1. ScVNb2O8 [C222]: MS2 net moment 0.16 μB/atom